Si(111) with hydrogen termination, reaction Si3H8(g) + H* → Si2H5* + SiH4(g) (exchange with a surface group; the molecule's Si atom gives one of its own H atoms to the leaving group, and takes the surface's) at a surface Si atom, 1.15 nm² cell
functional: HSE06-D3(BJ)//r2SCAN+rVV10 with a ωB97M-V cluster correction
remark: not checked against measurements; the saddle covers only part of the step
activation energy E_a measured from the adsorbed state: 1.65 eV
energy of the transition state with respect to the infinitely separated reactants: 1.23 eV
reverse activation barrier E_a,r with respect to the adsorbed products: 1.96 eV
overall barrier E_b (biggest climb from any state to a downstream state, up to and including desorption): 1.65 eV

F-terminated α-Al2O3(0001) (15.3 F/nm²), ligand transfer F* + HBr → Br* + HF, which hands Br to a top Al atom (originally bonded to 3 O and 3 F), 1.37 nm² cell
functional: HSE06-D3(BJ)//r2SCAN+rVV10
remark: r2SCAN+rVV10 missed its lab check on barriers; a lower path may exist
E_a from the adsorbed state: 3.38 eV
E_TS relative to the separated reactants: 3.17 eV
reverse reaction barrier with an intermediate as the initial state: 2.15 eV
largest cumulative energy rise from any state to a later one on the reaction and desorption pathway: 3.38 eV

otherwise H-terminated Si(110), reaction Si2H6(g) → SiH3* + SiH3* (dissociative adsorption; SiH3 goes to the Ge atom and SiH3 to the Si atom) at two bonded surface atoms (bare Si and bare Ge), 1.25 nm² cell
functional: HSE06-D3(BJ)//r2SCAN+rVV10
remark: r2SCAN+rVV10 missed its lab check on barriers
E_a from the adsorbed state: 0.52 eV
TS energy vs. separated reactants: -0.10 eV
reverse reaction barrier: 2.38 eV
overall kinetic barrier (largest cumulative energy climb between any state and a later one): 0.52 eV

α-cristobalite SiO2(101) with 4.9 single Si-OH groups per nm², reaction O-H* + SiH2I2 → O-SiH2I* + HI (first ligand exchange), 1.63 nm² cell
functional: ωB97M-V//r2SCAN+rVV10 with a CCSD(T) cluster correction
remark: r2SCAN+rVV10 missed its lab check on barriers
E_a from the adsorbed state: 0.81 eV
TS energy vs. separated reactants: 0.26 eV
E_b,rev referenced to the adsorbed products: 1.00 eV
max(E_j − E_i) over all states i and later states j of the reaction path, including the desorbed state: 0.81 eV